Ti2CuGa (I4/mmm, #139) (on the lattice of Ti2CuAl) was studied in PBEsol, where its average nearest-neighbor distance equals 2.731 angstrom and its average distance from the Ga site to its 12 nearest neighbors equals 2.749 angstrom.